Crystal; Space group; Case; Theory; Remark; ⁶⁹Ga quadrupolar coupling constant C_Q [MHz]; Quadrupole asymmetry parameter; ∫(ρ↑ − ρ↓) dV over the atom's Voronoi cell [electrons]; s-projected spin magnetization within the atom's PAW sphere [electrons]; PAW-sphere p spin population of the atom [electrons]; d-orbital spin population in the atom's PAW sphere [electrons]
beta-gallia; C2/m, no. 12; S–vacancy complex (SO–VO), charge +1, spin 1/2, on the O site with 3 Ga at a mean 1.91 Å and the O site with 3 Ga at a mean 1.91 Å, about C1 symmetry, nucleus: Ga with 5 O at 1.90 to 2.05 Å, 3.43 Å from the atom with the most spin; DFT-HSE06; this charge is never the stable one; 27.6; 0.50; 0.106; 0.011; 0.015; 0.007